(100) face of silicon, 2×1 reconstructed and covered with one hydrogen per dimer atom, after gaining 5.1 HCl units per square nanometer, recoil ejection of H from the surface, outward normal impulse on the hydrogen atom, bound to 1 surface silicon atom and recessed 1.55 Å from the highest atom, 1.18 nm² simulation cell at 0 K by r2SCAN molecular dynamics (remark: this method missed its lab check on differences between elements' cohesive energies; from the kinematics of one elastic head-on hit from behind, so not a sputtering threshold) -> lowest helium ion kinetic energy that can impart the threshold recoil 6.25 eV, lowest neon ion kinetic energy that can impart the threshold recoil 22.2 eV, lowest argon ion kinetic energy that can impart the threshold recoil 41.8 eV, lowest krypton ion kinetic energy that can impart the threshold recoil 85.5 eV, lowest xenon ion kinetic energy that can impart the threshold recoil 133 eV, electron energy E_e required to produce the threshold recoil in a head-on elastic collision 1.84 keV